When the decomposition of surface-bound CH₂CHCH₂ to surface-bound CH₂CHCH and hydrogen adatom on Ir(100) is calculated with harmonic transition-state theory on optB88-vdW//rev-vdW-DF2 (remark: the same calculation in rev-vdW-DF2 missed its lab check on barriers), the log10 of the forward rate coefficient in s⁻¹ at 200 °C is 10.0, the log10 of the forward rate coefficient in s⁻¹ at 300 °C is 10.6, the log10 of the forward rate coefficient in s⁻¹ at 400 °C is 11.0 and the base-10 logarithm of the per-site reverse rate constant in s⁻¹ at 300 °C and unit coverages is 7.3.